Computed values

compound  symmetry  system  theory  remark  ionization potential [eV]
CdHgTe2 (001)  #62  6.0 Å film  TASK  -  4.63
HgGeSe (010)  #11  7.9 Å film  HISS+SOC  -  4.85
MgAgP (110)  #216  6.4 Å film  HSE06  -  4.55
Sr3SSe2 (010)  #71  6.1 Å film  BLYP  -  4.28
CuP2 (001)  #14  13.7 Å film  PBEsol+D3(BJ)  -  5.28
BaSrPt (11-20)  #156  4.4 Å film  HSE06  -  2.40
LiMgCl2Br (001)  #11  9.0 Å film  rVV10  -  7.73
ZrTiSnS6  R3  sheet, 1 layer  HISS  -  7.58
IrIn2BiO8 (010)  #65  3.5 Å film  PBEsol  not the ground state  5.69
MgCd4Se2Te3 (010)  #8  8.9 Å film  HISS  -  6.37
In2AlP3 (010)  #8  6.1 Å film  PBEsol  -  5.38
Gd2OS2 (110)  #14  10.6 Å film  HISS  -  5.54